DFT results

At the HSE06 on r²SCAN geometries level, an O atom (bonded to 4 In at 2.06 to 2.40 Å) in amorphous form of In2O3 (melt-quench model no. 2, without defects) (remark: such values missed their lab check; a learned potential made the glass) shows a ¹⁷O quadrupolar coupling constant C_Q of -2.41 MHz.
According to r2SCAN, a Ga atom (bonded to 4 O; 3.22 Å from the defect) at an O vacancy holding one H (charge +1; as H on metal; the missing O was bonded to 1 In, 1 Ga and 2 Zn; nearest metals Ga at 1.9 Å, Zn at 2.0 Å, In at 2.1 Å, Zn at 2.6 Å and Ga at 3.5 Å) in a-InGaZnO4 (cooling rate 270 K/ps) (remark: such values missed their lab check; a learned potential made the glass; the sign means little, as η is near 1) has a gallium-71 quadrupolar coupling C_Q of -20.2 MHz and a ηQ of 0.93.